First-principles data

Compound  Space group  Case  lab value  Method  Result
alpha-LiAlO2  R-3m  +1% biaxial strain in the (0001) plane  -  GW (G0W0 from PBE)  theoretical band-gap energy 8.95 eV
InGaO3  P63/mmc  +1.6% biaxial strain in the (0001) plane, other dimensions held  unstrained InGaO3 (β-Ga2O3 type, C2/m): band gap = 3.3 eV (approximate)  PBE0@PBE  theoretical band-gap energy 3.28 eV
zirconium telluride (ZrTe₂)  P3̄m1  -  -  r2SCAN+rVV10  density of states within about 0.2 eV of the Fermi energy 0.209 states/eV per atom; mean Fermi velocity ⟨v_F⟩ 3.976 10⁵ m/s
indium gallium aluminum phosphide (In₂GaAlP₄)  I4̄  (100) in-plane biaxial strain of +1%  -  PBE0@PBE  theoretical E_g (direct) 2.813 eV